DFT results

Crystal & Case & Theory & Interatomic distance in the H–Si bond to the surface before momentum transfer [Å] & pre-kick Bader charge of the kicked H [e] \\
\hline
clean Si(100)-p(2×2) (buckled dimers) + 3.4 HBr/nm² & recoil ejection of H from the surface, kick along the outward normal to the H atom, which has 1 H-Si bond to the surface and lies 0.62 Å below the highest atom, 1.18 nm² cell at 0 K & DFT-r2SCAN & 1.49 & -0.59 \\